CH3Cl adsorbed on N-terminated ε-TaN(10-11)
functional: rev-vdW-DF2
shortest Cl–Ta bond length between adsorbate and surface: 2.52 angstrom
r(C–H) within the adsorbate: 1.09 angstrom
r(C–Cl) within the adsorbate: 1.87 angstrom